DFT results

self-diffusion along the symmetrical Σ9 (221)[1-10] tilt boundary in face-centered cubic iridium was studied in RPBE (remark: the same calculation in r2SCAN missed its lab check), where its Q ∥ [1-10] (incl. any defect formation) equals 2.57 eV, its Q ∥ [11-4] (incl. any defect formation) equals 2.67 eV and its activation energy in the easiest direction minus the bulk value equals -1.50 eV.

Cu self-diffusion along the Σ13 (431)[-111] symmetric tilt grain boundary in fcc Cu was studied in RPBE (remark: the same calculation in r2SCAN missed its lab check), where its Q ∥ [-111] (incl. any defect formation) equals 0.96 eV, its Q ∥ [2-57] (incl. any defect formation) equals 0.96 eV and its activation energy in the easiest direction minus the bulk value equals -0.73 eV.